DFT results

We ran SCAN on orthorhombic MoW5 in Cmmm and found that its density of states within about 0.2 eV of the Fermi level is 0.438 states/eV per atom.
We ran r2SCAN on cubic BaFeO3 in Pm-3m (sheared by +2.25% between the [001] and [110] axes) and found that its density of states within about 0.2 eV of the Fermi level is 0.120 states/eV per atom, its spin polarisation near the Fermi level is 80.76 %, its largest spin moment on one atom is 3.288 μB, its energy relative to the unstrained cell is 2.383 meV/atom and its shear stress is 2.782 GPa.
When monoclinic Sb4As3I3 in C2/m (biaxially strained by -2% in the (001) plane) is calculated with LDA, the density of states within about 0.2 eV of the Fermi level is 0.454 states/eV per atom, the energy relative to the unstrained cell is 4.087 meV/atom and the mean in-plane stress, positive in tension is -0.996 GPa.
When alpha-titanium (uniaxial strain ε = +2.25% along [0001]) is calculated with PBE, the density of states within about 0.2 eV of the Fermi level is 1.126 states/eV per atom, the mean Fermi velocity is 2.622 10⁵ m/s, the energy relative to the unstrained cell is 4.028 meV/atom and the uniaxial stress, positive in tension is 3.285 GPa.
When an isolated sheet of Cr3S4 is calculated with PBEsol, the density of states within about 0.2 eV of the Fermi level is 0.576 states/eV per atom, the spin polarisation near the Fermi level is 58.91 % and the largest spin moment on one atom is 2.871 μB.
When tetragonal Fe2Pt3Ni3 in P4mm (biaxially strained by +2% in the (001) plane) is calculated with PBEsol, the density of states within about 0.2 eV of the Fermi level is 0.962 states/eV per atom, the spin polarisation near the Fermi level is -52.63 %, the largest spin moment on one atom is 3.051 μB, the energy relative to the unstrained cell is 7.928 meV/atom and the mean in-plane stress, positive in tension is 4.928 GPa.
We ran AM05 on WVN2 in P4/mmm and found that its density of states within about 0.2 eV of the Fermi level is 0.767 states/eV per atom and its mean Fermi velocity is 4.396 10⁵ m/s.
We ran PBEsol on an isolated sheet of Ti2Pt2S4Te3Se (remark: doubtful) and found that its density of states within about 0.2 eV of the Fermi level is 0.259 states/eV per atom.
We ran r2SCAN on YNbCoAu in Amm2 (-1.5% uniaxial strain along [001]) and found that its density of states within about 0.2 eV of the Fermi level is 0.472 states/eV per atom, its mean Fermi velocity is 3.789 10⁵ m/s, its energy relative to the unstrained cell is 0.684 meV/atom and its uniaxial stress, positive in tension is -0.609 GPa.
When rhombohedral ReSSe in R3m (using the WSSe cell parameters) is calculated with optB88-vdW, the density of states within about 0.2 eV of the Fermi level is 1.065 states/eV per atom and the mean Fermi velocity is 2.214 10⁵ m/s.
We ran AM05 on Pt2PdNiSi4 in Pm (-1% biaxial strain in the (010) plane) and found that its density of states within about 0.2 eV of the Fermi level is 0.252 states/eV per atom.
When trigonal CuIn2 in P-3m1 is calculated with PBE, the density of states within about 0.2 eV of the Fermi level is 0.352 states/eV per atom and the mean Fermi velocity is 10.76 10⁵ m/s.
When Ag2Bi in P6/mmm is calculated with r2SCAN, the density of states within about 0.2 eV of the Fermi level is 0.392 states/eV per atom and the mean Fermi velocity is 8.762 10⁵ m/s.
When cubic Li3Pb in Fm-3m is calculated with PBEsol, the density of states within about 0.2 eV of the Fermi level is 0.317 states/eV per atom, the mean Fermi velocity is 8.385 10⁵ m/s, the shear modulus (Hill average) is 18.21 GPa, the Young's modulus (Hill average) is 44.71 GPa, the elastic constant C11 is 36.63 GPa and the elastic constant C12 is 22.72 GPa.
We ran RPBE on Ir2Ni2SiGe3 in Pm and found that its density of states within about 0.2 eV of the Fermi level is 0.316 states/eV per atom.
We ran revTPSS on monoclinic PdAg2Cu3Sn2 in Pm and found that its density of states within about 0.2 eV of the Fermi level is 0.305 states/eV per atom.
When orthorhombic Sr2GaAl2Ge in Pmm2 (biaxially strained by +0.75% in the (100) plane) is calculated with PBE, the density of states within about 0.2 eV of the Fermi level is 0.350 states/eV per atom.
We ran PBEsol on Sc2Nb2AuCu in Cm (remark: doubtful: the average over energy may be far from the value at the Fermi level itself, and can even change the other way) and found that its density of states within about 0.2 eV of the Fermi level is 0.639 states/eV per atom.
We ran PBE on rhombohedral Hf2Ta3C5 in R-3m and found that its density of states within about 0.2 eV of the Fermi level is 0.261 states/eV per atom.
We ran PBEsol on orthorhombic MoMn in Cmmm (uniaxial strain ε = -1% along [100]) and found that its density of states within about 0.2 eV of the Fermi level is 1.016 states/eV per atom, its mean Fermi velocity is 4.201 10⁵ m/s, its spin polarisation near the Fermi level is 39.40 %, its largest spin moment on one atom is 1.507 μB, its energy relative to the unstrained cell is 0.811 meV/atom and its uniaxial stress, positive in tension is -1.912 GPa.
We ran r2SCAN on FeCo5Pd2 in P3m1 and found that its density of states within about 0.2 eV of the Fermi level is 0.845 states/eV per atom, its spin polarisation near the Fermi level is -66.45 % and its largest spin moment on one atom is 2.926 μB.
When tetragonal ZrMoRu2N2 in P4mm is calculated with SCAN, the density of states within about 0.2 eV of the Fermi level is 0.760 states/eV per atom.
When hexagonal MoP (molybdenum phosphide) in P-6m2 (-2.4% [0001] uniaxial strain, lateral dimensions fixed) is calculated with RPBE+SOC, the density of states within about 0.2 eV of the Fermi level is 0.392 states/eV per atom and the mean Fermi velocity is 6.165 10⁵ m/s.
When C15 TaV2 (biaxially strained by -4.5% in the (001) plane) is calculated with PBE, the density of states within about 0.2 eV of the Fermi level is 1.039 states/eV per atom.